First-principles data

At the DFT-PBEsol level, beta-Ge3N4 shows a calculated largest energy gap near the Fermi level of 1.982 eV and a calculated E_gap (HOMO-LUMO) of 1.982 eV.

According to PET-MAD-S 1.6 (machine-learned potential), ordered Hg0.5Zn0.5Te in R3m, #160 has an enthalpy of formation of -0.38 eV/atom.

At the WC level, the (010) surface of AuCuSb in Pmm2 (6.3 Å film) shows a WF of 4.60 eV.

At the PET-OMAD-S+D3(BJ) (machine-learned potential) level, TeSeO6 in C2, #5 shows a cell volume per atom of 12.9 Å^3/atom.

According to PBE+D3(BJ), the (001) cristobalite-type GeO2 surface in P4_12_12, #92 (5.4 Å film) has a VBM depth below vacuum of 7.88 eV.

At the DFT-r2SCAN level, B substituting for C in beta-K2CO3 in C2/c (8.33% B) shows a total magnetic moment per cell of 1 μ_B and a maximum spin magnetic moment on a single atom of 0.218 μ_B.

At the DFT-PBE level, Rh2O3 in R-3c (remark: doubtful) shows an enthalpy of formation of -0.66 eV/atom. Experimentally, Rh2O3 (phase not stated) has a formation enthalpy of -91.5 kcal/mol (298 K).

According to DFT-PBEsol, WMoO6 in P4mm has an a-axis length of 5.289 Å and a lattice constant c of 3.985 Å.